Calculated properties

We ran r²SCAN on hexagonal Mo2Fe3Co in #194 and found that its enthalpy of formation is 0.1 eV/atom.

When C15H17N3O2 in P-1 is calculated with r²SCAN+rVV10, the enthalpy of formation is -0.1 eV/atom.

We ran r²SCAN+rVV10 on LuOBr in P4/nmm and found that its enthalpy of formation is -3.2 eV/atom.

When CuZn3 (phase not stated) is measured, the formation enthalpy is -30.1 kJ/mol (298 K). We ran r²SCAN on orthorhombic CuZn3 in #63 and found that its enthalpy of formation is -0.1 eV/atom.

When tetragonal CaY3Co8P8 in #123 is calculated with r²SCAN, the enthalpy of formation is -1.0 eV/atom.

We ran r²SCAN on tetragonal BaZnSn in #129 and found that its enthalpy of formation is -0.6 eV/atom.

We ran r²SCAN+U on orthorhombic LuMn2O5 in #55 and found that its enthalpy of formation is -2.6 eV/atom.

When cubic V6GaGe in #200 is calculated with r²SCAN, the enthalpy of formation is -0.3 eV/atom.